transition-state theory on optB88-vdW//r²SCAN+rVV10 (no better than guessing on published processes) predicts that the initial uptake of bis(ethylcyclopentadienyl)ruthenium after the inhibitor aniline (100 Pa; a full layer wherever it stays) on pair of bare Ru(0001) and, as its reference, amorphous Ta2O5 with 4.7 OH/nm² (precursor at 10 Pa) (remark: r2SCAN+rVV10 missed its lab check on sticking probabilities; first steps on ideal surfaces, not a film's selectivity; one patch of a glass that a learned potential made; the limits are for a further step that takes 1 s or no time; the slab has a lower form; this approach missed its lab check on selectivity; uptake on Ru(0001) may be too high; uptake on Ta2O5 is rough) has a lower limit of log10 of the uptake rate on Ru(0001) over that on Ta2O5 (150 °C) of 0.0 and a upper limit of log10 of the uptake rate on Ru(0001) over that on Ta2O5 (150 °C) of 6.9.